Calculated properties

crystal & case & functional & remark & result \\
\hline
Si dangling bond (backed by two Si and one O) near the interface of SiO2 on Si(001) under 1.5% biaxial compression & 0.7 Å into the Si from interface 2, total charge 0, reaction: Si• + H2 → Si-H + H & hybrid DFT (HSE06) & one path at one site in one model; the released atom ends up bonded, not free; this method missed its lab check & activation barrier in the forward direction 0.43 eV; reverse activation energy 0.41 eV; ΔE = E_final − E_initial 0.01 eV \\
threefold-coordinated Si atom with one dangling bond and three Si neighbours, near the interface between HfSiO4 and Si(001) & 0.5 Å into the Si from interface 2, the lower (001) face of Si against HfSiO4, total charge 0, reaction: Si• + HCl → Si-Cl + H & r2SCAN+rVV10 & one path at one site in one model; a route with other bond changes is lower; the released atom ends up bonded, not free; not checked against measurements & activation barrier in the forward direction 0.53 eV; reverse activation energy 1.83 eV \\
silicon dangling-bond defect with one germanium, one oxygen and one silicon neighbor close to the interface of SiO2 on Si0.5Ge0.5(001) strained to the silicon lattice constant & 0.7 Å into the Si0.5Ge0.5 from interface 2, total charge 0, reaction: Si-H + HF → Si-F + H2 & r2SCAN+rVV10 & one path at one site in one model; not checked against measurements & activation barrier in the forward direction 1.19 eV \\
Si0.75Ge0.25(001)/SiO2 interface with Si0.75Ge0.25 pseudomorphically strained to Si & Si dangling bond (backed by two Si and one Ge, a centre of the Pb family) near the interface, 0.9 Å into the Si0.75Ge0.25 from interface 1, total charge 0, reaction: Si-F + H2O → Si-OH + HF & RPBE & one path at one site in one model; the reactants have a lower arrangement; not checked against measurements & activation barrier in the forward direction 0.76 eV; ΔE = E_final − E_initial -0.07 eV \\
oxygen vacancy near the interface between nitrided SiO2 and the polar faces of 4H-SiC & 5.6 Å into the amorphous SiO2 from interface 1, the Si face, (0001), of 4H-SiC against nitrided SiO2, total charge 0, reaction: Si-Si + HF → Si-F + H-Si & hybrid DFT (HSE06) & one path at one site in one model; an end point may not be fully relaxed; may include a change elsewhere in the stack; more than one step, with one saddle converged; not checked against measurements & activation barrier in the forward direction 1.55 eV; reverse activation energy 4.12 eV \\